formula  system  theory  attractive force drawing C back to the surface after 35.49 fs [eV/Å]  attractive force drawing C back to the surface after 47.46 fs [eV/Å]  attractive force drawing C back to the surface after 60.97 fs [eV/Å]  attractive force drawing C back to the surface after 77.66 fs [eV/Å]
4H-polytype SiC(0001) with a full layer of H, one on each top Si atom  recoil ejection of C from the surface, 19.69 eV recoil of an C lying 2.10 Å below the topmost atom (4 C-Si bonds to the surface) at 25° to the outward normal, random open azimuth, 0.98 nm² supercell, 0 K, one trajectory  r²SCAN molecular dynamics  1.86  0.68  0.56  0.07